First-principles data

When Ga4 Ge1 Si1 Te2 [I-4, No. 82] is calculated with DFT (PBEsol), the electron effective mass is 0.04 m₀.
We ran PBEsol+SOC on a vanadium dopant on a Te site (3-fold site) in As2 Ge1 Te4 [R-3m, No. 166] (1 in 16) (remark: doubtful: the moment doesn't fit the electron count, so bands are partly filled on this k-mesh) and found that its net spin magnetic moment per cell is 2.112 Bohr magnetons, its highest spin moment of any atom is 2.031 Bohr magnetons and its maximum absolute m_orb over all atomic sites is 0.066 Bohr magnetons.
We ran HSE06 hybrid DFT on Ag1 Ga1 Zn2 (11-20) [R3m, No. 160] (8.7 Å film) and found that its workfunction is 4.05 eV.
We ran DFT (PBEsol) on Au1 Cu1 La1 Pt1 [Cmc21, No. 36] and found that its electronic DOS in a window of about ±0.4 eV centered on the Fermi energy is 0.406 states/eV per atom and its enthalpy of mixing ΔH_mix from the Cmcm end members LaAuCu2 and LaAuPt2 is -83.11 meV/atom.
We ran HSE06 hybrid DFT on In substituting for Si (site 3 of 5) in Ge2Si5C [P3m1] (1 in 20) and found that its electronic DOS in a window of about ±0.4 eV centered on the Fermi energy is 0.081 states/eV per atom.
We ran r2SCAN+SOC on the (100) surface of NbWMo [I4mm] (11.1 Å film) and found that its surface energy γ is 3.63 J m⁻².
We ran PET-OMAD-S (machine-learned potential) on As1 I1 Sr2 (11-20) [R-3m, No. 166] (9.1 Å film) and found that its surface energy γ is 0.60 J m⁻².
We ran r2SCAN meta-GGA on Co3 Mn2 Si1 [Cmmm, No. 65] and found that its polycrystalline longitudinal sound velocity is 6.922 km/s, its S-wave velocity of the polycrystalline material is 3.975 km/s and its θ_D^el is 588.4 K.
We ran optB88-vdW on a neutral Nb vacancy (site 3 of 3) in C1 N4 Nb3 V2 [P3m1, No. 156] (40-atom cell) and found that its electronic DOS in a window of about ±0.4 eV centered on the Fermi energy is 0.360 states/eV per atom.
We ran BEEF-vdW on Pd4CuSn [C2/m] and found that its electronic DOS in a window of about ±0.2 eV centered on the Fermi energy is 0.406 states/eV per atom.
We ran HSE06 hybrid DFT on a (110) film of GaN (about 8 Å thick, with Sc for the outermost Ga) and found that its theoretical band gap is 1.54 eV.
We ran mBEEF on In4Al4N2AsP5 [Imm2] (remark: doubtful: it includes the strain energy of another functional's geometry) and found that its formation enthalpy is -0.42 eV/atom.